First-principles data

With transition-state theory on optB88-vdW//r²SCAN+rVV10, we obtain for bis(ethylbenzene)molybdenum adsorbed on a full inhibitor layer of bis(dimethylamino)dimethylsilane (bound by SiMe2(NMe2)2 → SiC4H12N* + C2H6N*; 1.3 per nm²), less one molecule per cell, on bare W(110) (1.48 nm² cell, gas at 10 Pa) (remark: not checked against measurements; a structure isn't fully relaxed; crowded by its periodic images; with estimated vibrations) a log10 θ_mol,eq (fractional, non-reactive) at 250 °C of 0.0.
With transition-state theory on optB88-vdW//r²SCAN+rVV10, we obtain for H2 adsorbed on a full inhibitor layer of pyrrole (bound by pyrrole + OH* → C4H4N* + H2O; 2.7 per nm²) on a-Al2O3 with an OH site density of 7.2 sites/nm² (cell footprint 1.11 nm², gas pressure set to 10 Pa) (remark: r2SCAN+rVV10 missed its lab check on layers' densities and losses; one patch of a glass that a learned potential made; the slab has a lower form) a log10 θ_mol,eq (fractional, non-reactive) at 250 °C of -8.1.
With transition-state theory on rev-vdW-DF2//r²SCAN+rVV10, we obtain for HfCl4 adsorbed on a full inhibitor layer of butanal (bound by butanal → C4H8O*; 0.9 per nm²) on amorphous Si3N4 film surface with NH2 and NH site densities of 4.3 and 4.3 nm⁻², respectively (cell footprint 1.16 nm², gas pressure set to 10 Pa) (remark: not checked against measurements; one patch of a glass that a learned potential made; the slab has a lower form; with estimated vibrations) a log10 θ_mol,eq (fractional, non-reactive) at 250 °C of 0.0.
Calculations on tetrakis(dimethylamido)hafnium adsorbed on a full inhibitor layer of butanethiol (bound by BuSH → C4H9S* + ½ H2; 5.6 per nm²), less one molecule per cell, on clean Cu(110) (cell footprint 1.08 nm², gas pressure set to 10 Pa) with transition-state theory on rev-vdW-DF2//r²SCAN+rVV10 (remark: not checked against measurements; with estimated vibrations) yield a log10 θ_mol,eq (fractional, non-reactive) at 250 °C of -9.7.